Computed values

| Compound | Space group | System | Theory | Remark | Result |
|---|---|---|---|---|---|
| PdCuSn2 | #164 | (11-20) face, 8.2 Å film | hybrid DFT (HSE06) | doubtful: it includes the strain energy of another functional's geometry | E_surf 1.02 J/m² |
| La3Zn2Al | #123 | (1 1 0) face, 10.4 Å film | BEEF-vdW | - | average DOS within approximately ±0.2 eV of the Fermi level 0.986 states/eV per atom |
| In6Ga | #12 | Cd substitutional on In (next to 2 Ga and 10 In), 1 in 24 | WC | - | average DOS within approximately ±0.4 eV of the Fermi level 0.403 states/eV per atom |
| GaAl5N4P2 | #156 | neutral vacancy on the N sublattice (site 2 of 4), 36-atom cell, from the pure elements | r²SCAN+rVV10 | - | formation enthalpy 5.75 eV |
| Ni2AgIn2 | P3m1 | (11-20) surface, 4.3 Å film | DFT (LDA) | - | computed energy band gap 0.00 eV |
| double perovskite Ca2NiWO6 | - | (0 1 0) face, 11.0 Å film | HSEsol | - | total magnetic moment per atom 0.20 μB per atom |
| 211 MAX phase Nb2AlC | - | Pb substitutional on Al, 1 in 8 | DFT (r2SCAN) | - | ΔE_sub 1.24 eV |
| BaAuZn2Ga | #107 | neutral vacancy on the Au sublattice, 25-atom cell, from the pure elements | r²SCAN+D4 | - | formation enthalpy 1.75 eV |
| Cu4TiTe4 | #121 | neutral vacancy on the Ti sublattice, 36-atom cell | M06-SX | - | computed largest eigenvalue gap in the neighborhood of the Fermi level 0.779 eV; computed energy gap between occupied and unoccupied states 0.000 eV; total spin magnetic moment of the cell 1.959 μ_B; maximum site-projected spin moment 0.197 μ_B |
| Sr2CaI6 | #12 | two-dimensional structure, 1 layer | r²SCAN+D3(BJ) | - | electron affinity 2.56 eV |
| TiSi3O8 | #5 | neutral native Si interstitial, 24-atom cell, from the pure elements | hybrid DFT (HSE06) | doubtful: it includes the strain energy of another functional's geometry | formation enthalpy 3.56 eV |
| Zn5S2SeTe2 | Cm | - | Stillinger-Weber (force field) | without LO-TO splitting | highest optical phonon frequency at Γ 430 cm^-1 |
| AuAg12In2Sn | #99 | neutral vacancy on the Ag sublattice (site 8 of 8), 32-atom cell | DFT (r2SCAN) | - | average DOS within approximately ±0.4 eV of the Fermi level 0.299 states/eV per atom |
| thortveitite-type indium disilicate | - | Co substitutional on Si, 1 in 8 | DSH | - | computed largest eigenvalue gap in the neighborhood of the Fermi level 5.345 eV; computed energy gap between occupied and unoccupied states 5.345 eV; total spin magnetic moment of the cell 5 μ_B; maximum site-projected spin moment 3.512 μ_B |
| germania (GeO2) | - | (001) slab, about 10 Å thick, with Te for the outermost O | DFT (r2SCAN) | - | ionization energy 5.71 eV |
| NiAgAl2 | #225 | - | DFT (r2SCAN) | - | average DOS within approximately ±0.4 eV of the Fermi level 0.255 states/eV per atom; energy relative to the composition-weighted average of NiAl and AgAl in their Pm-3m forms 42.78 meV atom⁻¹ |